Crystal	System	Method	Remark	Core-level O 1s binding-energy shift (relative to its element's mean in the defect-free film, mean over 24 sites) [eV]	Core-level O 1s binding-energy shift (relative to its element's mean in the defect-free film, lowest of 24 sites) [eV]	Core-level O 1s binding-energy shift (relative to its element's mean in the defect-free film, highest of 24 sites) [eV]	Core-level O 1s binding-energy shift (relative to its element's mean in the defect-free film, mean over the 6 sites where it's bonded to 3 In) [eV]	Core-level O 1s binding-energy shift (relative to its element's mean in the defect-free film, mean over the 6 sites where it's bonded to 3 In and 1 Zn) [eV]	Core-level O 1s binding-energy shift (relative to its element's mean in the defect-free film, mean over the 7 sites where it's bonded to 4 In) [eV]
a-InZnO (In:Zn = 2:1)	O atom (of those within 4 Å) whose 1s level changes most at an O vacancy holding one H (charge +1)	r2SCAN ΔSCF	not checked against measurements; a learned potential made the glass; without the cell's charged background, about 0.2 eV higher per unit of positive charge; some sites aren't minima in HSE06; some sites include a lasting rearrangement of the glass	0.17	-0.55	0.71	-0.04	0.35	0.34